Crystal; Case; Functional; Remark; Result
N_O defect in a-In-Ga-O (In/Ga = 2/1); at an O site originally bonded to Ga at 1.83 Å, In at 2.03 Å, In at 2.11 Å; HSE06 (relaxed in HSE06); "a learned potential made the glass; not checked against measurements, and a related check on crystals missed; one site in one model"; "trap depth E_c − E_t (+/0) 0.50 eV; trap depth E_c − E_t (0/-) 0.46 eV; trap level E_t − E_v (+/-) 2.10 eV; trap level E_t − E_v (+/0) 2.08 eV; trap level E_t − E_v (0/-) 2.12 eV"
gaseous Zr(MeCp)2Me⁻; singlet, anion of: methylbis(methylcyclopentadienyl)zirconium; ωB97X-D3(BJ); a ground state's spin is unsure; zero-point energy 6.963 eV
aqueous half-reaction [VOF4(H2O)]⁻ + e⁻ ⇌ [VOF4(H2O)]²⁻; -; r2SCAN-D4/SMD//B3LYP-D4 with 12 explicit outer waters; the method's mean absolute error on like measurements is 0.30 V; E°_red (vs. SHE) 0.48 V
BPSG (Si28B6P4O75 model, Si:B:P = 14:3:2); reaction B-O + NH3 → B-NH2 + H-O of one molecule with one B-O bond, at one 1.37 Å bond picked for a low transition state, with the attacked B bonded to 3 O, and the leaving O to 1 B and 1 Si at an angle of 144° to the bond; r2SCAN on r2SCAN+rVV10 geometries; "not checked against measurements; the glass is a bond-switching model"; pre-reactive complex energy relative to the separated reactants (free molecule and empty glass) -0.26 eV
bare α-Al2O3(0001); "N atom (in C8H24N4Ta; bonded to 2 C and Ta, and to Al of the surface; one of 2 alike) of reacted Ta(NMe2)5 (split into C8H24N4Ta (on Al and O) and C2H6N (on Al)), coverage 0.73 per nm²"; r2SCAN on r2SCAN+rVV10 geometries; other products may be lower; "Bader charge on N in the ground state -1.42 e; QTAIM charge of N in the presence of the core hole, including the hole's charge -1.28 e; number of electrons gained by the adsorbate on core-hole formation from Bader analysis, which overestimates the charge transfer 0.15"
thermal atomic layer deposition of iridium on Ir(111) from the CpIr(CO)₂ precursor and N2O co-reactant; doses: 10 Pa for 2 s then 100 Pa for 10 s, with 5 s purges; a mean-field microkinetic model on optB88-vdW//rev-vdW-DF2 (worse than guessing on published processes); "this model missed its lab check; the precursor already loosens a ligand as it lands; the model has no sink for the precursor's carbon, so any that stays limits growth"; minimum ALD-window substrate temperature (50–400 °C scanned) 325 °C
elementary step H2* → 2H* on Rh(211) with a H precoverage of 15.0 × 10¹⁴ atoms/cm²; 1.07 nm² cell; r2SCAN+rVV10//rev-vdW-DF2; "the same calculation in rev-vdW-DF2 missed its lab check on clean surfaces' barriers; a pose with a barely broken bond is lower; an adsorbed state may be short-lived; only a state on top of the layer, and a chemisorbed one may have been missed; it may split as it lands; getting through the layer probably has a higher barrier; the slab's lower magnetic state isn't used; the top lies below the separated reactants or products"; forward barrier E_a,fwd, referenced to the adsorbed reactant -0.24 eV
a-InGaZnO4 at a low density of 4.75 g/cm³; Ga atom (bonded to 4 O at 1.79 to 1.95 Å), defect-free, quenched sample 4; HSE06 on r2SCAN geometries; "such values missed their lab check; a learned potential made the glass"; ⁷¹Ga NMR quadrupolar coupling parameter C_Q -21.6 MHz